Calculated properties

formula  symmetry  theory  directionally averaged hole effective mass (harmonic mean) [m0]
ordered Mg0.5Zn0.5SnO3  R3  PBE+D3(BJ)  2.152